{"formula": "trigonal SnGeSe₃", "sg": "P3̄1m, #162", "case": "Al_{Sn}, substitution level 1/6", "xc": "rev-vdW-DF2", "electronic density of states near the Fermi level (within about 0.4 eV) [states/eV per atom]": 0.309}